First-principles data

DFT (PBEsol) predicts that HfTiN (Cmmm) (-2.4% uniaxial strain along [010]) has a near-Fermi-level density of states (DOS, window half-width ≈ 0.2 eV) of 0.442 states/eV per atom, a strain-induced change in total energy of 10.24 meV atom⁻¹ and a tension-positive uniaxial stress of -10.21 GPa.
DFT-LDA gives cubic Cd3Se4Zn (P-43m, cubic) a V/N of 26 Å³ per atom.
DFT (PBEsol) predicts that a sheet of PtZrS4 (on the lattice of HfZrS4) has a valence band maximum below the vacuum level of 6.3 eV.
revPBE gives trigonal Au2BiIn2 (P3m1, trigonal) a calculated band gap of 0.0 eV.